Computed values

HSE06 on r2SCAN geometries run on cubic Si in Fd-3m, Sn on Si's site at the perfect screw dislocation, Burgers vector 1/2⟨110⟩, line along ⟨110⟩, core structure: glide set, reconstructed with a double period, one defect per 15.4 Å of line (remark: not checked against measurements) finished: most stable charge state at the dislocation core with the Fermi level at mid-gap = 0.00 e, lowest-formation-energy charge state in the bulk crystal, EF at midgap = 0.00 e